DFT-r2SCAN run on AsLaPt3 (space group I4mm, #107) finished: plasma energy = 3.68 eV, root-mean-square Fermi velocity = 4.63 ×10⁵ m/s, ρ0 × λ = 17.6 ×10⁻¹⁶ Ω m², ωp,min = 3.58 eV, ωp,max = 3.86 eV, product of resistivity and electron mean free path along the most favourable axis = 17.4 ×10⁻¹⁶ Ω m²
DFT-r2SCAN run on CaPt2Sn2 (space group P21/m, #11) finished: plasma energy = 4.35 eV, root-mean-square Fermi velocity = 6.54 ×10⁵ m/s, ρ0 × λ = 17.9 ×10⁻¹⁶ Ω m², ωp,min = 3.11 eV, ωp,max = 5.20 eV, product of resistivity and electron mean free path along the most favourable axis = 12.4 ×10⁻¹⁶ Ω m²